DFT results

Formula & Space group & Functional & Result \\
\hline
Y$_{2}$AuP$_{2}$O & C2/m & r²SCAN & formation energy -1.87 eV per atom \\
In$_{2}$V$_{2}$O$_{7}$ (indium vanadium oxide) & Fd$\bar{3}$m & r²SCAN+U & effective density of valence states at 300 K 4.5e+20 per cm³; distance to the next valence band of its spin 0.00 eV; distance to the valence top of the other spin 1.06 eV \\
Y$_{2}$MgInN (yttrium magnesium indium nitride) & P4/mmm & r²SCAN & bulk modulus 89 GPa \\
Sr$_{2}$MnGe$_{2}$O$_{7}$ melilite & - & r²SCAN+U & shear modulus 30.4 GPa; Young's modulus 81.0 GPa; Poisson ratio 0.33; density 4.42 g/cm³; hydrostatic bulk modulus 80.3 GPa; universal anisotropy index 0.31 \\
PdP4F12 & I-43m & r²SCAN+rVV10 & mean electron effective mass 4.20 electron masses \\
intermetallic Ca$_{3}$Rh$_{7}$Ga$_{2}$ & R$\bar{3}$m & r²SCAN & interband ε2 (3 eV) 9.1; interband ε2 (5 eV) 6.0 \\
YbTh(PO$_{4}$)$_{2}$ & C2 & r²SCAN & mean Bader basin volume (Yb) 14.7 Å³; mean Bader basin volume (Th) 17.6 Å³; mean Bader basin volume (P) 2.8 Å³; mean Bader basin volume (O) 14.8 Å³ \\
intermetallic Pd$_{4}$AuSn & C2/m & r²SCAN & permittivity at 633 nm (ε1) -8.4; permittivity at 633 nm (ε2) 15 \\